Computed values

Crystal & Case & Functional & Energy relative to the unstrained cell [meV/atom] & Mean in-plane stress, positive in tension [GPa] \\
\hline
trigonal selenium & +1.6% biaxial strain in the (10-10) plane, other dimensions held & PBEsol+D3(BJ) & 5.475 & 2.297 \\